Calculated properties

GeSb4Se7 (P-3m1)
functional: HSE
calculated band-gap energy: 0.4 eV

Fe$_{2}$As$_{2}$TeSe (No. 2)
functional: revM11
calculated band-gap energy: 6.1 eV

ZnInPS (No. 160)
functional: GGA-PBEsol
calculated band-gap energy: 0.7 eV

Li$_{2}$HgSiS$_{2}$Se$_{2}$ (No. 42)
functional: B1WC
calculated band-gap energy: 2.3 eV

PbSnCuSe$_{3}$ (No. 11)
functional: GGA-PBEsol
calculated band-gap energy: 0.0 eV

PdPtSe$_{2}$O$_{6}$ (No. 2), -2% axial strain in the [001] direction
functional: B1WC
calculated band-gap energy: 2.3 eV

Y$_{2}$CrMoCSi$_{2}$ (No. 8)
functional: vdW-DF-cx
calculated band-gap energy: 0.0 eV

AuGeSb (F-43m), +1% uniaxial strain along [110]
functional: GGA-PBEsol
calculated band-gap energy: 0.0 eV

MoTiSe$_{3}$Te (No. 8)
functional: r2SCAN+rVV10
calculated band-gap energy: 0.0 eV

BaRh2Sn (P63/mmc)
functional: r2SCAN+D3(BJ)+SOC
calculated band-gap energy: 0.0 eV

MgB2GeO6 (R-3), at 4 GPa
functional: HSE
calculated band-gap energy: 6.8 eV

Fe$_{4}$Ni$_{2}$GaSn (No. 115)
functional: r²SCAN
calculated band-gap energy: 0.0 eV

Ba$_{2}$Cd$_{4}$InSi$_{3}$ (No. 115), same cell size and shape as Ba$_{2}$Ag$_{4}$InSi$_{3}$
functional: HSE
calculated band-gap energy: 0.0 eV

CrAs2 (Pnn2), at 10 GPa
functional: MN12-SX
remark: doubtful: the gap is so narrow that the bands may be crossed or inverted
calculated band-gap energy: 0.1 eV

Ti$_{2}$V$_{2}$CN$_{3}$ (No. 65), +3.6% uniaxial deformation along [001], cell otherwise fixed
functional: GGA-PBEsol
calculated band-gap energy: 0.0 eV

Mn5Au3 (P4/mmm)
functional: PBEsol+SOC
remark: not the ground state
calculated band-gap energy: 0.0 eV

C$_{22}$H$_{12}$N$_{2}$O$_{2}$S (No. 2), at p = 1.5 GPa
functional: DD-r2SCANH
calculated band-gap energy: 2.1 eV

Zn$_{5}$SeTe$_{4}$ (No. 8), +3% uniaxial deformation along [001], cell otherwise fixed
functional: r²SCAN
calculated band-gap energy: 1.4 eV

manganese distannide (MnSn$_{2}$) (No. 139)
functional: HSE
remark: not the ground state; doubtful: it relaxed to a cell whose proportions differ from the given one's by over 8%
calculated band-gap energy: 0.0 eV

Li$_{4}$Nb$_{4}$SO$_{7}$ (No. 8)
functional: HSE
calculated band-gap energy: 2.2 eV

Be2CdSe3 (Cc)
functional: PBEsol0
calculated band-gap energy: 3.9 eV

Sc$_{2}$Se$_{2}$Te (No. 71), biaxial ε$_{∥}$ = +1%, (001) plane
functional: SCAN+rVV10
calculated band-gap energy: 1.1 eV

copper cadmium tin selenide (Cu$_{2}$CdSnSe$_{4}$) (No. 5)
functional: TASK
calculated band-gap energy: 0.0 eV
experiment: Cu2CdSnSe4 (tetragonal, I-42m): band gap 0.96 eV

caesium hexachlorotantalate (CsTaCl$_{6}$) (No. 148)
functional: GGA-PBEsol
calculated band-gap energy: 2.6 eV